{"formula": "N2O* → NO* + N* on ethylbenzene-precovered Ru(0001) (1.3 molecules/nm²)", "case": "1.59 nm² cell, PhEt: ethylbenzene", "xc": "rev-vdW-DF2", "breaking N–N bond length in the transition state [Å]": 1.67, "modulus of the imaginary harmonic frequency of the transition structure on a rigid slab [cm-1]": 331, "Q_ads^TS (Bader, net) [e]": -1.29, "zero-point vibrational energy correction to the forward reaction barrier [eV]": -0.02}
{"formula": "trigonal yttrium oxyfluoride", "case": "W_{i}", "xc": "DD-RSH-CAM", "remark": "a lower state may be missing; a charge may not be stable; this method missed its lab check on levels", "emission FWHM at 300 K for electron capture in charge state +3 [eV]": 0.63}
{"formula": "gaseous GeCl2(OEt)⁻", "case": "singlet, anion of: dichloro(ethoxo)germanium", "xc": "ωB97X-D3(BJ)", "zero-point energy [eV]": 1.972}
{"formula": "monoclinic hafnia", "sg": "P21/c", "case": "(N_{i} + Zr_{Hf}) complex, C1-symmetric defect at the 3-fold O site, q = -1", "xc": "HSE06 at r2SCAN's lattice", "N–O bond length at the defect [Å]": 1.479}
{"formula": "gaseous WF2Cl2⁻", "case": "anion of: dichlorodifluorotungsten", "xc": "ωB97M-V//ωB97X-D3(BJ)", "ground-state spin multiplicity (2S + 1)": 2}
{"formula": "amorphous SiO2 film surface with an areal OH density of 4.1/nm²", "case": "acetone adsorbed, 1.45 nm² supercell", "xc": "transition-state theory on rev-vdW-DF2//r2SCAN+rVV10", "remark": "not checked against measurements; one patch of a glass that a learned potential made; the slab has a lower form", "kB T² d ln k_des/dT for molecular desorption at 250 °C [eV]": 1.04, "decadic logarithm of the molecular desorption rate constant in s⁻¹ at 150 °C": 5.2, "decadic logarithm of the molecular desorption rate constant in s⁻¹ at 250 °C": 7.6, "decadic logarithm of the molecular desorption rate constant in s⁻¹ at 350 °C": 9.1, "decadic logarithm of the molecular desorption rate constant in s⁻¹ at 450 °C": 10.3}
{"formula": "Li on Ta's site in amorphous TaN", "case": "mean over sites", "xc": "RPBE on r2SCAN geometries", "remark": "not checked against measurements; a learned potential made the glass; some hops differ from the host atom's; only 2 sites gave a value; sites were chosen for an easy hop of the host's atom", "binding energy with an adjacent tantalum vacancy, positive when binding is favorable [eV]": 0.11, "vacancy-assisted diffusion activation energy measured from the Ta self-diffusion value (difference of migration barriers, less the binding to the vacancy) [eV]": -1.83}
{"formula": "Si2Cl6 on clean amorphous InGaZnO4", "case": "undissociated, 0.86 molecules/nm²", "xc": "HSE06-D3//r2SCAN+rVV10", "remark": "not checked against measurements; one small patch, and a learned potential made the glass; at best metastable, as a reacted form is lower in r2SCAN+rVV10", "ΔE_ads (negative means binding) [eV]": -2.12}
{"formula": "tin-alloyed rutile TiO2 containing 1 Sn in place of Ti per 8 formula units", "case": "(101) film coherently strained to SnO2, space group P1, axes of the ideal rutile cell, single domain at 0 K and constant strain", "xc": "DFT-PBEsol", "remark": "the same calculation in r2SCAN+rVV10 missed its lab check; for one orientation of the dopants; the cell is polar, so this may be a frozen ferroelectric's response; r2SCAN+rVV10 missed a lab check of how strain shifts anatase's soft mode; undoped rutile TiO2 comes out much too soft", "field-induced polarization perpendicular to the film at 1 MV/cm, for the softer field polarity [μC/cm2]": 9.11, "electrostatic energy density stored at 1 MV/cm in the dielectrically softer direction along the film normal [J/cm³]": 4.54}
{"formula": "CuAl2", "sg": "I4/mcm", "case": "S trapped at a vacancy of Al, S next to 4 Al and 2 Cu", "xc": "DFT-r2SCAN", "remark": "not checked against measurements", "Eb of interstitial S to the vacancy (no ZPE, Eb > 0 for attraction) [eV]": 1.29, "vacancy trapping energy of interstitial sulfur with zero-point correction (positive when trapping is favorable) [eV]": 1.31}
{"formula": "amorphous Al2O3 with 7.2 OH per nm²", "case": "reaction O-H* + butanal → O-(butanal·H)*, 1.11 nm² cell", "xc": "r2SCAN+rVV10", "remark": "this method missed its lab check on barriers; one patch of a glass that a learned potential made; other bonds change too; the slab has a lower form", "ΔETS (vs. separated reactants) [eV]": -0.19}
{"formula": "amorphous phase of MgSiO3", "case": "reaction Mg-O + H2O → Mg-OH + H-O of one molecule with one Mg-O bond, at one 1.97 Å bond picked for a low transition state and for a low product, with the attacked Mg bonded to 4 O, and the leaving O to 1 Si and 2 Mg at angles of 91° and 141° to the bond, at the transition state", "xc": "r2SCAN+rVV10", "remark": "a learned potential made the glass; other bonds change too; the attacked bond doesn't fully break; a higher saddle may lie on the way", "interatomic distance from the attacked Mg center to the leaving-group O [Å]": 2.02, "Mg(attacked)–O(molecule) distance [Å]": 2.04, "separation between the incoming molecule's O and the transferred H [Å]": 1.45, "leaving O–transferred H separation [Å]": 1.09}
{"formula": "polar orthorhombic Hf0.5Zr0.5O2 (space group 29) with cation-site Sc at 6.25% and compensating O vacancies on 1.56% of the O sublattice", "case": "(001) layer under equibiaxial strain of -2%, one Hf15Zr15Sc2O63 special quasi-random cell, domain-wall-free switching with interchange of spacer and polar sublayers", "xc": "DFT (LDA)", "remark": "the same calculation in r2SCAN+rVV10 missed its lab check; real films switch at far lower fields", "forward intrinsic coercive field (maximum-slope estimate from the switching path) [MV/cm]": 10.2, "ideal coercive field from the steepest point of the switching energy profile, backward [MV/cm]": 9.6}
{"formula": "Cu", "sg": "Fm-3m", "case": "Al on Cu's site at the 1/2⟨110⟩ 60° dislocation, Burgers vector 1/2⟨110⟩, line along ⟨110⟩, glide plane (111), one defect per 7.6 Å of line", "xc": "DFT-PBEsol", "remark": "the same calculation in r2SCAN missed its lab check", "segregation energy to the dislocation, sign chosen so that positive means attraction [eV]": 0.12}
{"formula": "H-terminated Si(111) (one H per surface Si atom)", "case": "ordered monolayer of the alkyne C12H5F17 (Si-H* + R-C≡CH → Si-CH=CHR*, R = 1H,1H,2H,2H-perfluorodecyl)", "xc": "rev-vdW-DF2", "remark": "not checked against measurements; a small difference, which magnifies errors", "reaction energy ΔEr per molecule inserted into the monolayer (from 2.23 to 2.61 molecules/nm², negative if downhill) [eV]": -2.5, "reaction energy ΔEr per molecule inserted into the monolayer (from 2.61 to 3.13 molecules/nm², negative if downhill) [eV]": -3.3}
{"formula": "amorphous In-Zn oxide (In:Zn = 1:3)", "case": "O atom (bonded to 2 In and 2 Zn at 1.90 to 2.57 Å), defect-free, quenched sample 3", "xc": "r2SCAN with semicore states", "remark": "such values missed their lab check; a learned potential made the glass", "¹⁷O quadrupolar coupling constant C_Q [MHz]": 2.15}
{"formula": "β-Ga2O3 (space group C2/m) doped with 9.5×10²⁰ cm⁻³ Nb substituting for 2.5% of the Ga", "case": "dopants: neutral and periodic, site neighbors: 6 O, lattice: undoped r2SCAN, site symmetry: m, SOC: off", "xc": "DFT-r2SCAN", "remark": "not checked against measurements; dopant states pin the Fermi level, so the carrier count is an estimate", "energy change from undoped to doped crystal for the lowest majority-spin sublevel of the conduction band minimum [eV]": -0.131, "spectral weight of the lowest CBM-derived majority-spin level [%]": 12, "doping-induced shift of the second-lowest majority-spin CBM sublevel [eV]": 0.063, "spectral weight of the second-lowest level into which the conduction band edge splits (majority spin) [%]": 85}
{"formula": "Si–C bond hydrolysis of the low-k SiCOH model cluster Si(OH)3-CH3 in liquid water", "case": "3 further explicit waters, in pure water, a second alternative to the lowest path found, dissociative path", "xc": "PBE0-D3(BJ)/SMD//B3LYP-D4", "remark": "this method missed its lab check", "ΔG‡ at 25 °C (maximum rise in G from the reactants or any prior minimum) [kJ/mol]": 194.3}
{"formula": "gas-phase reaction P(SiMe3)3 → P(SiMe3)2 + SiMe3", "xc": "PBE0-D3(BJ)", "P-L bond length in the reactant (L = leaving ligand, bound through Si) [Å]": 2.252, "total WMBO to the leaving ligand": 0.94, "k_rel (relaxed force constant) of the bond undergoing dissociation [N/m]": 182, "Σq_Bader over the atoms of the leaving ligand, reactant state [e]": 0.60, "non-ZPE-corrected dissociation energy to fragments in their unrelaxed geometries [kJ/mol]": 336}
{"formula": "H_O in a-InGaO (In:Ga = 3:1)", "xc": "HSE06 (relaxed in HSE06)", "remark": "a learned potential made the glass; not checked against measurements", "standard deviation among sites of the energy per H to fill the vacancy from gaseous H2, empty vacancy at q = 0, filled vacancy at q = +1, Fermi level at the conduction band edge [eV]": 0.23, "standard deviation among sites of the energy per H to fill the vacancy from gaseous H2, empty vacancy at q = +2, filled vacancy at q = +1, Fermi level at the conduction band edge [eV]": 0.48}
{"formula": "Si replacing Al in the TiN(001) / a-Al2O3 / TiN(001) stack with 5.2 O atoms per nm² in excess", "case": "2.2 angstrom from the electrode's outer atomic plane at interface no. 1, bonding partners 1 N and 5 O, 8.6×10¹³ per square centimetre", "xc": "DFT-r2SCAN", "remark": "one site in one model; not checked against measurements", "formation energy at the electrode's Fermi level (against Si and fcc Al) [eV]": 1.58}
{"formula": "tetragonal Pt2Si (diplatinum silicide)", "sg": "I4/mmm", "xc": "DFT-r2SCAN", "remark": "not checked against measurements", "unbound Schottky defect formation energy per f.u. [eV]": 3.49, "formation energy of a well-separated antisite pair [eV]": 5.75, "Pt Frenkel defect formation energy per pair, non-interacting limit [eV]": 4.03, "Si Frenkel defect formation energy per pair, non-interacting limit [eV]": 4.28}
{"formula": "hydrogenated amorphous silicon carbide (SiC:H) with 42% H (modelled as Si40C44H60)", "case": "reaction Si-Si + HCl → Si-Cl + H-Si of one molecule with one Si-Si bond, at one 2.39 Å bond picked as typical, with the attacked Si bonded to 1 H, 2 C and 1 Si, and the leaving Si to 2 C and 2 Si at angles of 95°, 115° and 130° to the bond", "xc": "r2SCAN+rVV10", "remark": "the glass is a bond-switching model; the highest of 2 saddles", "ΔE_ZPE at the TS (vs. free gas + empty glass) [eV]": -0.02}
{"formula": "gas-phase ion-pair formation e⁻ + tBuBr → CH3CBr(CH2)CH3⁺ (rearranged) + H⁻ + e⁻", "case": "parent molecule: tert-butyl bromide", "xc": "CCSD(T)//ωB97X-D3(BJ)", "remark": "not checked against measurements", "thermochemical threshold at 0 K [eV]": 10.47}